We ran PBE+U on Sr₂CuCrF₉ in P2₁ and found that its E_f is -3.3 eV/atom.

When LuVS₄ in I4₁/amd (uniaxial ε_[110] = -3%, ε⊥ = 0) is calculated with DFT-r2SCAN, the average electron effective mass is 0.59 mₑ.

When Hf₆CN₅ in C2/m is calculated with DFT-PBEsol, the mass density is 13.90 g cm⁻³, the average distance from each atom to its closest neighbor is 2.242 Å, the unit cell dimension a is 5.523 Å, the unit-cell edge length b is 9.569 Å, the cell length c is 5.529 Å and the cell angle beta (conventional cell) is 109.5 deg.

We ran DFT-PBEsol on Sr₂ZrGeO₆ in Fm3̄m and found that its cell volume per atom is 12 Å³ per atom.

When PbSb2O6 in P-31m (+2.4% biaxial strain in the (10-10) plane, other dimensions held) is calculated with DFT-PBEsol (remark: without LO-TO splitting), the maximum zone-center phonon frequency (no LO-TO splitting) is 607 cm-1.

When Ge₃N₄ (germanium nitride) in I4̄3d (-2.25% (110) biaxial strain) is calculated with MACE-MPA-0 (machine-learned potential), the cell volume per atom is 11 Å³ per atom.

When InGaTe2 in I4/mcm is calculated with CHGNet 0.3.0 (machine-learned potential), the lowest q = 0 optical phonon frequency ν_opt (minus sign if imaginary) is -36.64 cm-1.

When Zn₆S₂Se₃Te in P3m1 is calculated with DFT-PBEsol, the average electron effective mass is 0.10 mₑ.

We ran DFT-PBEsol on PdNi₂ in Immm (-1% (010) biaxial strain) and found that its longest Pd–X distance (X = first-shell neighbor) is 2.579 Å and its strain along the (010) plane normal is 1.395 %.

We ran DFT-PBEsol on Fe₂Co₆NiSi₃ in I4/mmm (uniaxial ε_[100] = +2%, ε⊥ = 0) (remark: doubtful) and found that its E_strained − E_unstrained is 4.786 meV per atom.

When ordered CoGe₀.₂₅Si₀.₇₅ in R3 (uniaxial ε_[112̄0] = +2%, ε⊥ = 0) is calculated with DFT-PBE, the E_strained − E_unstrained is 4.338 meV per atom and the uniaxial stress σ (positive in tension) is 6.316 GPa.

We ran DFT (LDA) on Sc₄YN₅ in I4/mmm (-0.5% [001] uniaxial strain) and found that its mean density of states in a window of roughly ±0.2 eV centred on EF is 0.030 states/eV per atom.